Simulation summary

r²SCAN+rVV10 gives Ca3BiN [P63/mmc] a magnitude of the Bi quadrupole coupling constant of 229 MHz, a position of the highest-frequency peak in the bismuth NQR spectrum of 38.2 MHz, an electric field gradient V<sub>zz</sub> at N of -2.41 ×10²¹ V/m², an asymmetry parameter η of the N EFG tensor of 0.00, a magnitude of the N quadrupole coupling constant of 1.19 MHz and a position of the highest-frequency peak in the nitrogen NQR spectrum of 0.892 MHz.

r²SCAN+rVV10 predicts that Rb<sub>2</sub>SeBr<sub>4</sub>Cl<sub>2</sub> [I4/mmm, no. 139] has a magnitude of the Cl quadrupole coupling constant of 42.3 MHz and a position of the highest-frequency peak in the chlorine NQR spectrum of 21.2 MHz.